According to r2SCAN+rVV10 with HSE06 band edges, Pnma Co2Si(001) on Fm-3m CaSe(100) (remark: this method failed a lab check: a barrier's change between two metals on one substrate) has a Schottky barrier Φn of 0.849 eV and a Schottky barrier Φp of 2.00 eV. According to r2SCAN+rVV10 with HSE06 band edges, Im-3m W(111) on P-3m1 La2O3(0001) (remark: this method failed a lab check: a barrier's change between two metals on one substrate) has a Schottky barrier Φn of 1.73 eV and a Schottky barrier Φp of 3.54 eV. At the r2SCAN+rVV10 level, NiAl(110) bonded to corundum-structured Al2O3(11−20) (remark: this method failed a lab check: a work of adhesion's change between two substrates) shows an interfacial cleavage energy of 1.42 J m⁻², a work of adhesion (capped at twice the metal surface energy) of 1.42 J m⁻² and a wetting angle θ of 107 degrees. At the r2SCAN+rVV10 with HSE06 band edges level, tetragonal HgI2(001) covered by cubic CdSe(110), lattice match 2 shows a hole barrier from CdSe into HgI2 of 0.158 eV and an electron barrier from HgI2 into CdSe of -0.221 eV. According to DFT (PBEsol), Be3Ir2Ca (P6/mmm) has a density ρ of 9.17 g/cm³, a formation energy with respect to competing phases of 139 meV per atom and a density of states at the Fermi level of 0.56 per eV per atom. At the r2SCAN+rVV10 with HSE06 band edges level, tetragonal CdSnP2(100) covered by cubic LiBr(100) shows a hole barrier from LiBr into CdSnP2 of -2.26 eV and an electron barrier from CdSnP2 into LiBr of 2.68 eV. At the r2SCAN+rVV10 level, P-421c Pd4Se(100) on R-3c InF3(01-12) (remark: this method failed a lab check: work of separation) shows a work of separation (WoS) of 1.01 J m⁻². At the r2SCAN+rVV10 level, GaInTeO6 (P42nm) shows a formation energy per atom of -1.7 eV per atom. At the r2SCAN+rVV10 with HSE06 band edges level, rhombohedral GaF3(11-20) contacted by tetragonal MoSi2(001), lattice match 2 (remark: this method failed a lab check: a barrier's change between two metals on one substrate) shows a Schottky barrier Φn of 1.38 eV and a Schottky barrier Φp of 6.38 eV. At the r2SCAN+rVV10 with HSE06 band edges level, orthorhombic GeAsSe(001) covered by cubic Na2Se(110) shows a hole barrier from Na2Se into GeAsSe of 0.580 eV and an electron barrier from GeAsSe into Na2Se of 1.25 eV. At the r2SCAN+rVV10 level, Cd5OS4 (P-4m2) shows a compression modulus of 71 GPa. At the r2SCAN meta-GGA level, Fe9Co6B2 (I41/amd) shows a formation energy per atom of -0.2 eV per atom.